tetragonal Co₈LiZn₃Ge₄ in I4/mmm by HSEsol → DOS within ~0.4 eV of EF 0.242 states/eV per atom
Sc5CCl8 in C2/m, I substituting for Cl (site 2 of 4), 1 in 16 by DFT-LDA → DOS within ~0.4 eV of EF 0.379 states/eV per atom